DFT results

formula; space group; case; method; remark; result
amorphous InGaZnO4 with a surface OH density of 6.9 nm⁻²; -; band of the Ga-O stretch of O bonded to two Ga and two Zn (one mode per cell) at the reacting site before the step O-H* + O-ZnEt* → (O)2Zn* + C2H6 (earlier: ZnEt2 binds at O-H and loses Et as C2H6), 1.2 nm² cell; PBEsol; "not checked against measurements; one small patch, and a learned potential made the glass; less sure, as it couples to atoms that were held; rough, from few k-points"; absolute IR intensity A per cell (E ∥ surface, both directions summed) 150 km/mol
amorphous InGaZnO_x (In/Ga/Zn molar ratio 1/3/2); -; "Zn atom (bonded to 5 O; 2.82 Å from the defect) at an O vacancy holding one H (charge -1; as H on metal; the missing O was bonded to 2 Ga and 1 Zn; nearest metals Ga at 1.5 Å, Ga at 1.6 Å, Zn at 2.0 Å, Ga at 3.5 Å and Zn at 3.5 Å)"; r2SCAN; "not checked against measurements; a learned potential made the glass; metals trap two of the electrons, and in HSE06 such forms are almost never as stable as charge +1; without the cell's charged background, about 0.2 eV higher per unit of positive charge; with the core hole its sign may differ"; "initial-state Zn 1s core-level shift (CLS) from the mean Zn binding energy in the defect-free film 0.04 eV; initial-state chemical shift of the Zn 1s XPS binding energy from the same atom's defect-free value -0.03 eV"
β2(2×4) GaAs (001) slab with an otherwise bare surface; -; "reaction SH* → S* + H* (decomposition of an adsorbed fragment; the group's H moves to a surface As atom that is three or more bonds from its site, and its S atom bonds to a surface Ga atom that is two bonds from its site) at a threefold atom at the trench's edge and the dimer atom that it bears (Ga-SH and As-H), 2.55 nm² cell"; RPBE//r2SCAN+rVV10; not checked against measurements; reaction energy 0.76 eV
beta-Ga2O3; C2/m, monoclinic; Ga-site Hg, charge 0, spin 1/2, on the Ga site with 6 O at a mean 2.00 Å, about C1 symmetry, nucleus: Ga with 4 O at 1.83 to 1.85 Å, 3.32 Å from the atom with the most spin; DD-PBE0 on HSE06 geometries; -; "nuclear quadrupole coupling constant (NQCC) of gallium-69 14.0 MHz; site spin magnetisation (Voronoi-cell integration) 0.000 electrons"
4H-SiC; -; C-site B neighboring Si-site Be, 4H polytype, charge -2, spin 1/2, on the hexagonal site of Si and the quasi-cubic site of C, about Cs symmetry, nucleus: Si with 3 C at 1.89 to 1.91 Å and 1 B at 1.91 Å, 1.91 Å from the atom with the most spin; r2SCAN on HSE06 geometries; the isotropic part lacks core polarization; "A_iso(²⁹Si) 22.2 MHz; A_dip(²⁹Si) (A∥ = A_iso + 2A_dip) 1.27 MHz"
zircon-type ZrSiO4; -; Si-site B, with the pure elements as reservoirs; rev-vdW-DF2 with HSE06 band edges; not checked against measurements; "defect formation energy E^f for a mid-gap Fermi level 1.93 eV; energetically most favorable charge state, Fermi level halfway between VBM and CBM -1 e"
amorphous InZnO_x (In/Zn = 5/1); -; "Zn atom (bonded to 5 O; 3.18 Å from the defect) at an O vacancy (charge +2; the missing O was bonded to 2 In and 1 Zn; nearest metals Zn at 2.3 Å, In at 2.5 Å, In at 2.9 Å, Zn at 3.2 Å and In at 3.2 Å)"; r2SCAN; "such values missed their lab check; a learned potential made the glass; the sign means little, as η is near 1"; "zinc-67 quadrupolar coupling C_Q 11.4 MHz; EFG tensor asymmetry 0.96"
wurtzite GaN; P6_3mc, hexagonal; Ga-site Ca neighboring an interstitial F atom, charge -2, atom: Ca with 1 F at 2.08 Å and 4 N at 2.23 to 2.34 Å, part of the defect; PBEsol ΔSCF on r2SCAN geometries; such values missed their lab check, which had only other elements; Ca 2p XPS chemical shift vs. Ca on the Ga site (q = -1) -0.41 eV
nitrided SiO2/4H-SiC(11-20); -; "Si atom (bonded to 4 O at 1.60 to 1.64 Å; 6.1 Å from the defect's centre; 3.5 Å into the amorphous SiO2 from the other interface) at interstitial H (charge +1; 3.1 Å into the amorphous SiO2 from the interface) in a stack"; HSE06; one small model of the interface; IAO partial charge on Si in the ground state 1.86 e
baddeleyite-type HfO2; -; Hf-site Ti neighboring an interstitial F atom, charge -2, spin 1/2, about C1 symmetry, nucleus: O with 1 Ti at 1.97 Å and 2 Hf at 2.05 to 2.08 Å, 1.97 Å from the atom with the most spin; HSE06; -; "¹⁷O principal hyperfine coupling constant (smallest in magnitude) 2.53 MHz; intermediate-magnitude principal value of the ¹⁷O hyperfine tensor 3.77 MHz; ¹⁷O A-tensor eigenvalue of largest magnitude 4.50 MHz; core correction A1c to the ¹⁷O Fermi-contact hyperfine coupling -1.54 MHz"
(001)-oriented anatase TiO2 after surface hydroxylation (4.7 × 10¹⁴ terminal OH groups/cm²); -; "C atom (in C6H16N, which has no bond to the surface; bonded to 3 H and C; one of 3 alike) of reacted NEt3 (turned into C6H16N (with H from the slab, with no bond to the surface)), coverage 0.78 per nm²"; PBEsol ΔSCF on r2SCAN+rVV10 geometries; "not checked against measurements; the real surface's full reconstruction is left out; other products may be lower"; core-level C 1s binding-energy shift (relative to C bonded to 3 H and C in gaseous NEt3) 0.80 eV
sinoite (Si2N2O); -; Si-site B neighboring N-site C, charge -1, spin 1/2, about C1 symmetry, nucleus: Si with 1 O at 1.63 Å and 3 N at 1.70 to 1.74 Å, 4.2 Å from the atom with the most spin; HSE06; the isotropic part lacks core polarization; "A_iso(²⁹Si) -7.89 MHz; A_dip(²⁹Si) (A∥ = A_iso + 2A_dip) -0.69 MHz"
atomic H adsorbed on Si-terminated Mo3Si(110) precovered with 17.7 H per nm²; -; 1.35 nm² cell; rev-vdW-DF2; "the layer rearranges into a higher form than its reference, and a lower one may exist; an adsorbed state may be short-lived; the search may have missed a lower arrangement of the layer"; "net Bader charge of the adsorbate -0.60 e; adsorption-induced work function change 0.02 eV; maximum harmonic vibrational wavenumber of the adsorbate 2091 1/cm"
zinc-blende SiGe; F-43m; P on Ge's site next to a vacancy of Si, an ordered alloy, net spin 1 μB at charge 0 and 2 μB at charge -1; HISS; "the spin is unsure; the carrier changes its orbital on the way; such barriers missed their lab check, and real ones can be far lower"; "classical barrier for electron capture at charge state 0 (configuration-coordinate diagram) 0.55 eV; activation barrier for capture of an electron at charge 0, Marcus model 0.46 eV; non-radiative hole-capture barrier by Marcus theory, starting from charge state -1 0.32 eV"
MgO; Fm-3m; interstitial Cu, charge +2, 1 unpaired electron; PBEsol; "its small supercell probably lowers the symmetry; rough, as an atom is too loosely held to be harmonic; sensitive to a small gap between the defect's levels"; "force constant k of the Cu–O stretch (2 nearest O atoms) 15.1 eV/Å²; Cu–O stretching force constant for the 3rd to 4th nearest O atoms 4.6 eV/Å²; force constant k of the Cu–Mg stretch (2 nearest Mg atoms) 9.8 eV/Å²; Cu–Mg stretching force constant for the 3rd to 4th nearest Mg atoms 7.0 eV/Å²"
the reaction Al(CH3)3* → Al(CH3)2* + CH3* on Al/Ni-terminated NiAl(110) precovered with 1.2 iPr-dad per nm²; -; 1.64 nm² cell, iPr-dad: 1,4-diisopropyl-1,4-diazabutadiene; RPBE//rev-vdW-DF2; this method puts whole depositions too far uphill; surface reaction energy ΔE, each adsorbate in its own cell -0.04 eV
the transition state of the gas-phase protolysis W(OH)3Cl3 + H2O → W(OH)4Cl2 + HCl; -; singlet path; ωB97X-D3(BJ); -; "abs(ν_imag) 500 1/cm; total Hirshfeld charge of the reactant 1 fragment 0.01 e"
SiH2Cl2(ads) → SiH2Cl(ads) + Cl(ads) over O-precovered (12.3 per nm²) Ru/Si-terminated RuSi(110) of the CsCl type; -; 0.97 nm² cell; optB88-vdW//rev-vdW-DF2; "the same calculation in rev-vdW-DF2 missed its lab check on clean surfaces' barriers; the layer has a lower arrangement that the search missed; the surface itself rearranges; the layer rearranges into a higher form than its reference, and a lower one may exist; the search may have missed a lower arrangement of the layer; may include a further rebuilding of the surface; only an estimate, as no saddle converged"; Ea,app (from the gas-phase reactant) 1.68 eV
F⁻ attack on a SiH2(GeH3)-GeH3 cluster representing SiGe with Si–Ge bond rupture in aqueous medium; -; 2 further explicit waters, etchant at 1 mol/L, associative path; ωB97M-V/SMD//B3LYP-D4; this method missed its lab check; "relative electronic energy of the pre-reactive complex (separated reactants set to zero) -18.2 kJ mol⁻¹; electronic energy of the first transition state (Si-F bond formation) relative to the separated reactants 1.6 kJ mol⁻¹; electronic energy of the first intermediate (adduct) relative to the separated reactants -20.6 kJ mol⁻¹; electronic energy of the second intermediate (bond cleaved, new group on the central atom) relative to the separated reactants -1.8 kJ mol⁻¹; electronic energy of the third intermediate, bond-cleaved species carrying a new group on the central atom, measured from the separated reactants -0.8 kJ mol⁻¹; relative electronic energy of the H-transfer transition state TS4 (separated reactants as zero) 22.0 kJ mol⁻¹"
bare RuAl(110); -; ordered monolayer of the thiol C12H10S (R-SH → RS* + ½ H2, R = biphenyl-4-yl), 3.19 molecules per nm², 2 per cell; rev-vdW-DF2; "not checked against measurements; r2SCAN+rVV10's magnetism here may be an artefact; a ring has leant over, and binds through its carbons"; "monolayer formation energy per molecule from the uncoated substrate and the vapor (negative values favorable) -2.86 eV; monolayer formation energy per unit area from the uncoated surface and the gas (negative if favourable) -9.1 eV/nm²"
β-Si3N4(0001) with 6.0 NH2 and 6.0 NH per nm²; -; "reaction N-H* + SiH3(NsBu2) → N-SiH3* + HNsBu2 (first ligand exchange; NsBu2 = di-sec-butylamido), 1.50 nm² cell"; r2SCAN+rVV10; -; "E_HOMO − E_vac of the slab before the reaction step -4.24 eV; vacuum-aligned lowest empty level of the slab before the surface reaction -0.54 eV; Δμ⊥ per cell (TS minus unreacted surface, positive toward vacuum) -0.01 e Å"
amorphous In-Ga oxide (In:Ga = 1:2); -; "Ga atom (bonded to 4 O; to 5 O without the defect; 3.72 Å from the defect) at an O vacancy with one H 3.4 Å away (charge +1; as H on metal; the missing O was bonded to 1 In and 3 Ga; the metals nearest to the vacant site are Ga at 1.8 Å, Ga at 2.0 Å, Ga at 2.2 Å, In at 2.7 Å and Ga at 3.3 Å)"; r2SCAN; "such values missed their lab check; a learned potential made the glass"; "⁷¹Ga quadrupole coupling C_Q (eQV_zz/h) 12.3 MHz; EFG tensor asymmetry 0.77"
α-quartz SiO2(10-10) with a vicinal silanol density of 7.6 nm⁻²; -; "etch step (*O)Si(OH)3 + H2O(g) → *OH + Si(OH)4(g) (H2O breaking the last Si-O back bond, with a neighbouring group of the surface as the proton's relay; once the site has reacted with 2 H2O), 1.31 nm² cell"; HSE06-D3(BJ)//r2SCAN+rVV10; not checked against measurements; "E_ads = E(surface + reactant) − E(surface) − E(reactant) -0.77 eV; reaction energy from separated reactants to separated products 0.89 eV; reaction energy from separated reactants to separated products at the most favorable site found 0.82 eV; energy change on forming the adsorbed products from the separated reactants -0.25 eV; desorption energy E_des of the volatile product 1.14 eV"
C; Fd-3m, cubic; substitutional W, charge -1, 1 unpaired electron, no free-carrier scattering, 1e20 defects/cm³; PBEsol (partly with r2SCAN force constants) + T-matrix and Boltzmann transport; "the same calculation in r2SCAN missed its lab check on dopants that give free carriers; leaves out scattering by the defect's spin or reorientation; rough, as its electronic state depends on the k-points; rough, as its distortion may be an artifact of one k-point; the force constants are rough; sensitive to a small gap between the defect's levels"; "mean defect-induced phonon scattering rate at 4 THz 1000 ns⁻¹; mean defect-induced phonon scattering rate at 6 THz 100 ns⁻¹; mean defect-induced phonon scattering rate at 8 THz 56 ns⁻¹; mean defect-induced phonon scattering rate at 12 THz 120 ns⁻¹; mean defect-induced phonon scattering rate at 16 THz 200 ns⁻¹; mean defect-induced phonon scattering rate at 24 THz 130 ns⁻¹"
amorphous GaZnO_x (Ga/Zn = 5/1); -; "H atom (neighbours Ga at 1.58 Å (which has 3 O), Ga at 2.02 Å (4 O); nearest O at 2.48 and 2.58 Å) at an O vacancy holding two H (charge +2; as one H on metal and a hydroxyl; the missing O was bonded to 3 Ga; nearest metals Ga at 1.8 Å, Ga at 2.0 Å, Ga at 2.2 Å, Ga at 3.1 Å and Zn at 3.6 Å)"; HSE06 on r2SCAN geometries; "such values missed their lab check, which had only other elements; a learned potential made the glass"; "²H C_Q 0.085 MHz; EFG tensor asymmetry 0.14"
amorphous InZnO_x (In/Zn = 1/1); -; "O atom (bonded to 2 In and 1 Zn; 1.81 Å from the defect) at interstitial H (charge +1; as a hydroxyl; nearest metals In at 2.6 Å, In at 2.7 Å, In at 2.8 Å, Zn at 3.0 Å and In at 3.1 Å)"; HSE06 on r2SCAN geometries; "such values missed their lab check; a learned potential made the glass"; ¹⁷O quadrupolar coupling constant C_Q 3.94 MHz
2H-MoTe2; P63/mmc; Ba on Mo's site; r2SCAN+rVV10 with HSE06 band edges; a charge may not be stable; "(0/+1) CTL above the VBM 0.11 eV; donor ionization energy (0/+1) 1.08 eV"
Si monovacancy near the interface between HfO2 and Si(001); -; 1.6 Å into the Si from interface 2, the lower (001) face of Si against HfO2, at a site bonded to 4 Si; r2SCAN; "one site in one model; a nearby site is lower; a lower state of another sort isn't counted; includes a wider rearrangement of the stack; not converged with the cell's size; a charge may be bound only by the small cell; the same calculation in HSE06 missed its lab check"; effective correlation energy U (negative for negative-U behavior), charge state -1 0.59 eV
In_3/θ-TaN(0001) with 1 ML NH occupying the next N sites; -; unreacted with the surface; RPBE; "the same calculation in r2SCAN+rVV10 missed its lab check; an idealized termination"; flat-lying to heaped or upright conversion energy -0.10 eV
CuBr(110) surface; -; reaction Cu* + Br* + CO(g) → Cu vacancy + CuBr(CO)(g) at a top Cu atom (originally bonded to 3 Br), 1.78 nm² cell; HSE06-D3(BJ)//r2SCAN+rVV10; "not checked against measurements; the whole slab distorted, so it may not be the real surface"; ΔE_rxn per atom removed (overall reaction) 1.36 eV
O vacancy near the interfaces of HfO2 over SiO2 on Si(001); -; 4.6 Å into the amorphous HfO2 from interface 3, the second interface of SiO2 with HfO2, at a site bonded to 3 Hf; TASK; "one site in one model; includes a wider rearrangement of the stack; not converged with the cell's size; a lower structure may be missing; the same calculation in HSE06 missed its lab check"; effective correlation energy U (negative for negative-U behavior), charge state +1 -0.34 eV
wurtzite AlN; P6_3mc, hexagonal; Al-site Li neighboring N-site S, charge 0, spin 1/2, about Cs symmetry; r2SCAN on HSE06 geometries; -; "integrated spin density summed over all Al sites 0.00 electrons; integrated spin density summed over all Li sites 0.03 electrons; integrated spin density summed over all N sites 0.93 electrons; integrated spin density summed over all S sites 0.04 electrons"